Simulation summary

| Compound | Symmetry | Method | Volume [Å³ per atom] |
|---|---|---|---|
| O8Sr6Zr | #225 | PBE0 | 17.3 |
| Be2SnO4 | R-3 | DFT-r2SCAN | 10.4 |
| K2Nb4O9W | #99 | DFT-r2SCAN | 12.7 |
| Hf2Nb4Ge6Sb5Te | P4/nmm | DFT-r2SCAN | 20.2 |
| Cd3I5 | #12 | r2SCANh | 40.2 |
| HfS | Fm-3m | DFT-r2SCAN | 17.1 |
| ZnMo2O4 | Fd-3m | r2SCAN+U | 12.0 |
| Hf7O16Te | #1 | DFT-r2SCAN | 11.8 |